First-principles data

amorphous InGaZnO<sub>4</sub>, O atom (neighbours Zn at 2.02 Å (which has 4 O), In at 2.13 Å (5 O), In at 2.14 Å (6 O), In at 2.27 Å (6 O)), quenched structure 2, no defects, broadening of 1 eV, energy axis shifted so the ZnO peak matches experiment by r2SCAN with a full core hole (remark: not checked against measurements; a learned potential made the glass) => σ<sub>peak</sub> (O K-edge absorption, 1st of 5 peaks) 1.01 Mb, σ<sub>abs</sub> at O K-edge peak 2 of 5 0.83 Mb, O K-edge NEXAFS cross section at the 3rd of 5 maxima 0.97 Mb, O K-edge absorption cross section at the 4th of 5 peaks 0.41 Mb, O K-edge absorption cross section at the 5th of 5 peaks 0.35 Mb